First-principles data

r2SCAN run on amorphous In-Ga-Zn-O (In:Ga:Zn = 10:1:1), In atom (bonded to 5 O; 2.72 Å from the defect) at an O vacancy holding two H (charge +2; as one H on metal and a hydroxyl; the missing O was bonded to 2 In and 1 Ga; nearest metals Ga at 1.8 Å, In at 2.0 Å, In at 2.3 Å, In at 3.2 Å and In at 3.5 Å) (remark: not checked against measurements; a learned potential made the glass; without the cell's charged background, about 0.2 eV higher per unit of positive charge; with the core hole its sign may differ) finished: initial-state In 1s core-level shift (CLS) from the mean In binding energy in the defect-free film = 0.25 eV, initial-state In 1s core-level binding energy shift relative to the same atom in the defect-free structure = 0.40 eV
r2SCAN run on amorphous In2O3, In atom (bonded to 6 O; 3.79 Å from the defect) at an O vacancy holding one H (charge +1; as H on metal; the missing O was bonded to 4 In; nearest metals In at 2.1 Å, In at 2.1 Å, In at 2.4 Å, In at 2.5 Å and In at 3.5 Å) (remark: not checked against measurements; a learned potential made the glass; without the cell's charged background, about 0.2 eV higher per unit of positive charge; with the core hole its sign may differ) finished: initial-state In 1s core-level shift (CLS) from the mean In binding energy in the defect-free film = 0.09 eV, initial-state In 1s core-level binding energy shift relative to the same atom in the defect-free structure = 0.02 eV